Computed values

According to a fit to the RPA's screening (on r2SCAN's bands), Y2SeO6 [P212121] has an inverse range of the screening of 1.44 Å⁻¹.